DFT results

| compound | space group | case | functional | remark | result |
|---|---|---|---|---|---|
| AlB2P3 | Cmcm | at 2 GPa | revTPSS | doubtful: the gap is so narrow that the bands may be crossed or inverted | theoretical band gap 0.1 eV |
| LaYCo₄Au₄As₄ | Pm | +2% uniaxial strain along [100] | DFT-PBEsol | - | lattice constant a 7.651 Å; lattice constant b 3.726 Å; lattice constant c 8.332 Å; density 10.92 g/cm³; mean distance to the nearest neighbour 2.499 Å; shortest distance from La to its first shell of neighbours 3.021 Å |
| Sr₂HfSnSe₆ | C2/m | at 1.5 GPa | DFT-PBE | - | volume 28 Å³ per atom |
| SnSi₃C₂Ge₂ | Cmm2 | - | AM05 | doubtful: it includes the strain energy of another functional's geometry | energy of formation 0.4 eV per atom |